Compound  Case  Theory  Mean Bader charge on the bonded Cl neighbors before the kick [e]  Mean Bader charge on the bonded W neighbors before the kick [e]
initially clean W(110) surface with Cl at a coverage of 4.7 × 10¹⁴ cm⁻²  recoil ejection of WCl from the surface, kick along the outward normal to the group WCl as a whole with ligands that it shared with its neighbours, which has 10 W-W, 1 W-Cl and 2 Cl-W bonds to the surface and whose W lies 1.83 Å below the highest atom, 0.85 nm² cell at 0 K  r2SCAN  -0.59  0.11